First-principles data

Formula  Space group  Method  Electrons per atom (filled shells, Ti 3d)  Band centre from the Fermi level (filled shells, Ti 3d) [eV]  Electrons per atom (filled shells, Rh 4d)  Band centre from the Fermi level (filled shells, Rh 4d) [eV]
tetragonal Ti2Rh  No. 139  r²SCAN  2.9  -1.68  8.3  -3.44